DFT results

[HSE06//r²SCAN+rVV10] a-HfO2 (initially 6.7 OH/nm²) with 0.8 OH/nm² replaced by F, reaction OH(surface) + 1/2 F2(g) → F(surface) + 1/2 O2(g) + 1/2 H2(g), cell area 1.20 nm² (remark: not checked against measurements; one patch of a glass that a learned potential made): coverage-averaged reaction energy, 0 → this coverage = -1.06 eV
[ωB97M-V/SMD//B3LYP-D4] fourth transition state in the aqueous cleavage of the Si-Si bond of SiH3-SiH3 (a cluster model of silicon) by F⁻ with NH4⁺, 3 further explicit waters, etchant at 1 mol/L, its parts already together, associative path; at this point: H transfer: IAO net charge q(Si) of the central atom = 1.06 e, IAO partial charge of the leaving silicon atom = -0.09 e
[r²SCAN+rVV10] bilayer of H-WSTe (S-W-Te from the bottom) on WSe2 with its upper layer shifted 5/12 of the cell's long diagonal from AbA AbA stacking, sites lettered from the bottom, anions in capitals, strained to a common lattice, AbA BcB is at 1/3 (remark: not checked against measurements): relative energy with respect to AbA BcB stacking = 10.26 meV per unit cell, interlayer gap Δz between the interfacial atomic planes = 3.202 Å, electrostatic potential difference (vacuum above minus vacuum below) = 1366.4 mV
[DFT (LDA)] rutile TiO2 with 2 Al for Ti and 1 O vacancy in 8 formula units, lowest arrangement found, (001) film at -1% biaxial strain, space group Cm, the ideal rutile cell's axes a ≤ b, single domain at 0 K and fixed strain (remark: the same calculation in r2SCAN+rVV10 missed its lab check; undoped rutile TiO2 comes out much too soft): ⟨ε_s⟩ = 43.6, static relative permittivity along the film normal = 64.5, a-axis static dielectric constant = 33.1, b-axis static dielectric constant = 33.1, static permittivity ε_c = 64.5
[r²SCAN-D4//PBE0-D3(BJ)] the gas-phase reaction Al(C2H5)F2 → AlF2 + C2H5 (remark: not checked against measurements): enthalpy of reaction at 298 K = 300.9 kJ/mol
[rev-vdW-DF2] δ-Ni2Si(100) slab with one atom of its terminating Ni plane replaced by Cl, lattice constants ordered b < a < c, chlorine displaced from the site upon relaxation (remark: metastable, as the impurity lies lower away from the site): Δz of Cl from the topmost clean-surface atoms (positive outward) = 1.38 Å, Cl displacement from the ideal lattice site = 2.34 Å, r(Cl–nearest Si) = 2.29 Å, r(Cl–nearest Ni) = 2.30 Å, Bader effective charge of Cl = -0.60 e, Δr_max (host atoms) = 0.32 Å
[ωB97M-V//ωB97X-D3(BJ)] gas-phase dissociation P(tBu)Cl2⁻ → PCl2 + tBu⁻ (remark: not checked against measurements): dissociation energy (T = 0 K) = 3.65 eV
[r²SCAN+rVV10//rev-vdW-DF2] dissociation of cyclo[CH(O)CH2CH2CHCHCH2CH2CH]* into COD* and O* on the Rh(211) surface, cod: 1,5-cyclooctadiene (remark: the same calculation in rev-vdW-DF2 missed its lab check; the slab's lower magnetic state isn't used): E_TS − E_IS, with the adsorbed reactant as initial state = 0.87 eV